Calculated properties

crystal & case & functional & remark & result \\
\hline
non-crystalline Al$_{2}$O$_{3}$ on (001)-oriented In$_{2}$O$_{3}$ in the bixbyite structure & O atom (bonded to 1 Mg at 2.10 Å and 3 In at 2.10 to 2.23 Å; bonded to the added Mg; 2.4 Å into the bixbyite In2O3 from the interface) at Mg on In's site with added H (charge 0; 3.8 Å into the bixbyite In2O3 from the interface) in a stack & r2SCAN ΔSCF on HSE06 geometries & atoms' shifts narrowly missed their lab check; one small model of the interface & core-level O 1s binding-energy shift (relative to the mean line inside the bixbyite In2O3 without the defect) -0.25 eV \\
I loss from SiICH3* to give SiCH3* and I* on Si-terminated C49-TiSi2(021) (a axis shortest, b axis longest) & - & rev-vdW-DF2 & this method missed its lab check; only an estimate, as no saddle converged & activation barrier relative to the adsorbed reactant 0.13 eV \\
arsenic-doped ZnSe (F-43m) with a dopant concentration of 6.9×10²⁰ atoms/cm³ (3.12% of the selenium replaced) & periodic array of neutral dopants, at the undoped r2SCAN lattice, no spin-orbit coupling & LAK on r2SCAN geometries & not checked against measurements & distance of E$_{F}$ below the VB edge 0.098 eV; CBM position above E$_{F}$ 2.293 eV \\
α-cristobalite SiO$_{2}$(101) slab bearing 4.9 fluorine atoms per square nanometer & recoil ejection of SiF from the surface, kick 25° from the outward normal at a random open azimuth to the group SiF as a whole, which has 3 Si-O bonds to the surface and whose Si lies 1.45 Å below the highest atom, 1.63 nm² cell at 0 K & r2SCAN molecular dynamics & not checked against measurements & outward translational energy of desorbed SiF (estimated, 23.11 eV recoil) 0.68 eV; outward translational energy of desorbed SiF (estimated, 25.29 eV recoil) 3.21 eV \\